DFT results

1. BaCo2N2 (I4/mcm), (101) surface, 5.0 Å film: vdW-DF2 (remark: doubtful) density of states within about 0.2 eV of the Fermi level 0.723 states/eV per atom
2. PdCoZr$_4$ (101) surface (P4/mcc, No. 124), d$_{slab}$ = 8.3 Å: GGA-PBEsol density of states within about 0.2 eV of the Fermi level 1.173 states/eV per atom
3. Au$_6$SrBa$_2$ (P6/mmm, No. 191): GGA-PBEsol density of states within about 0.2 eV of the Fermi level 0.330 states/eV per atom, shear modulus (Hill average) 18.44 GPa, Young's modulus (Hill average) 49.79 GPa, elastic constant C11 108.5 GPa, elastic constant C12 80.73 GPa, elastic constant C13 34.86 GPa
4. SnNiPtSc (F$\bar{4}$3m, No. 216): GGA-PBEsol density of states within about 0.2 eV of the Fermi level 0.580 states/eV per atom, mean Fermi velocity 4.637 10⁵ m/s, shear modulus (Hill average) 29.06 GPa, Young's modulus (Hill average) 82.02 GPa, elastic constant C11 163.9 GPa, elastic constant C12 148.8 GPa
5. SmRu2Si2 (I4/mmm): PBEsol+SOC density of states within about 0.2 eV of the Fermi level 2.120 states/eV per atom, largest spin moment on one atom 5.297 μB, largest orbital moment on one atom, in size 1.951 μB
6. Ti$_4$GeSi (101) surface (P4/mcc, No. 124), d$_{slab}$ = 5.8 Å: N12 density of states within about 0.2 eV of the Fermi level 1.174 states/eV per atom
7. MoVSi, slab cut parallel to the (10$\bar{1}$0) plane, ~12 Å thick, indexed on the ordered crystal's axes, outermost V replaced by Nb: r²SCAN density of states within about 0.2 eV of the Fermi level 0.690 states/eV per atom
8. GaAgPtMg (110) surface (F$\bar{4}$3m, No. 216), d$_{slab}$ = 11.1 Å: r²SCAN density of states within about 0.2 eV of the Fermi level 0.316 states/eV per atom
9. AgBa$_4$Ge (001) surface (C2/c, No. 15), d$_{slab}$ = 6.2 Å: r²SCAN+SOC density of states within about 0.2 eV of the Fermi level 0.703 states/eV per atom
10. Zn$_2$IrTi (110) surface (F$\bar{4}$3m, No. 216), d$_{slab}$ = 8.6 Å: r²SCAN+SOC (remark: doubtful: the cells may differ in a second way, such as a distortion that only some of them made, so their differences needn't come from the stated change) density of states within about 0.2 eV of the Fermi level 0.557 states/eV per atom
11. Pu (Fddd, No. 70): r²SCAN+SOC density of states within about 0.2 eV of the Fermi level 1.839 states/eV per atom, mean Fermi velocity 2.014 10⁵ m/s
12. Mn$_2$BaPAs (100) surface (I4mm, No. 107), d$_{slab}$ = 7.6 Å: r²SCAN density of states within about 0.2 eV of the Fermi level 0.484 states/eV per atom, spin polarisation near the Fermi level -0.37 %, largest spin moment on one atom 3.223 μB
13. PtNbSi (110) surface (Pnma, No. 62), d$_{slab}$ = 8.2 Å: HSE density of states within about 0.2 eV of the Fermi level 0.483 states/eV per atom
14. Ca$_4$S$_3$ (11$\bar{2}$0) surface (R$\bar{3}$m, No. 166), d$_{slab}$ = 9.9 Å: r²SCAN density of states within about 0.2 eV of the Fermi level 0.314 states/eV per atom
15. AlNiRuMn (110) surface (F$\bar{4}$3m, No. 216), d$_{slab}$ = 4.1 Å: GGA-PBEsol density of states within about 0.2 eV of the Fermi level 0.899 states/eV per atom, spin polarisation near the Fermi level 38.87 %, largest spin moment on one atom 3.055 μB
16. In$_4$ScY$_3$ (110) surface (P4/mmm, No. 123), d$_{slab}$ = 7.7 Å: AM05 density of states within about 0.2 eV of the Fermi level 1.211 states/eV per atom
17. Fe$_2$YGe$_2$ (100) surface (I4/mmm, No. 139), d$_{slab}$ = 3.9 Å: GGA-PBEsol density of states within about 0.2 eV of the Fermi level 0.878 states/eV per atom, spin polarisation near the Fermi level -34.83 %, largest spin moment on one atom 1.556 μB
18. Ti$_2$ZrHfN$_4$ (11$\bar{2}$0) surface (R$\bar{3}$m, No. 166), d$_{slab}$ = 6.2 Å: GGA-PBEsol density of states within about 0.2 eV of the Fermi level 0.511 states/eV per atom
19. InCu$_3$ (I4/mmm, No. 139): r²SCAN+SOC density of states within about 0.2 eV of the Fermi level 0.262 states/eV per atom
20. Os$_2$PuSi$_2$ (100) surface (I4/mmm, No. 139), d$_{slab}$ = 8.2 Å: r²SCAN density of states within about 0.2 eV of the Fermi level 0.991 states/eV per atom, spin polarisation near the Fermi level 39.88 %, largest spin moment on one atom 5.180 μB
21. GaNi$_2$Hf$_2$, slab cut parallel to the (101) plane, ~12 Å thick, indexed on the ordered crystal's axes, outermost Ni replaced by Pt: GGA-PBEsol density of states within about 0.2 eV of the Fermi level 0.680 states/eV per atom
22. Y3Ag8 (C2/m), (001) surface, 10.9 Å film: HSE density of states within about 0.2 eV of the Fermi level 0.395 states/eV per atom
23. Fe2CoNi3 (Cmmm), (100) surface, 6.9 Å film: r²SCAN+rVV10 density of states within about 0.2 eV of the Fermi level 0.728 states/eV per atom, largest spin moment on one atom 3.256 μB
24. Ni$_2$CoMoSi$_5$ (100) surface (I$\bar{4}$m2, No. 119), d$_{slab}$ = 7.5 Å: LDA density of states within about 0.2 eV of the Fermi level 0.559 states/eV per atom
25. VTiN (11$\bar{2}$0) surface (P3m1, No. 156), d$_{slab}$ = 7.2 Å: EV93 density of states within about 0.2 eV of the Fermi level 0.638 states/eV per atom, spin polarisation near the Fermi level 1.06 %, largest spin moment on one atom 0.831 μB
26. TaCs2Br2I4 (C2/m, no. 12), (110) slab, 19.3 Å thick: HSE density of states within about 0.2 eV of the Fermi level 0.398 states/eV per atom
27. Ba2AuCu (Fm-3m): r²SCAN density of states within about 0.2 eV of the Fermi level 0.877 states/eV per atom, mean Fermi velocity 5.004 10⁵ m/s
28. InMgCa (10$\bar{1}$0) surface (P$\bar{6}$2m, No. 189), d$_{slab}$ = 20.7 Å: r²SCAN+SOC (remark: doubtful) density of states within about 0.2 eV of the Fermi level 0.555 states/eV per atom
29. Sn$_2$AuPdSr (100) surface (P4/nmm, No. 129), d$_{slab}$ = 4.7 Å: r²SCAN (remark: doubtful) density of states within about 0.2 eV of the Fermi level 0.632 states/eV per atom
30. Cu$_3$Ir (11$\bar{2}$0) surface (R$\bar{3}$m, No. 166), d$_{slab}$ = 3.9 Å: r²SCAN+SOC (remark: doubtful) density of states within about 0.2 eV of the Fermi level 0.790 states/eV per atom
31. Rh$_2$CaGe$_2$ (I4/mmm, No. 139): HSE density of states within about 0.2 eV of the Fermi level 0.225 states/eV per atom
32. AlWTa$_2$ (110) surface (P4/mmm, No. 123), d$_{slab}$ = 7.0 Å: r²SCAN density of states within about 0.2 eV of the Fermi level 0.686 states/eV per atom